Calculated properties

pentatitanium trisilicide (space group P6<sub>3</sub>/mcm), aluminum substituting for silicon by r2SCAN → local magnetic moment on Al 0.0 μB, defect relaxation volume 4.0 Å^3, closest Al-Ti contact 2.62 Å, closest Al-Si contact 2.93 Å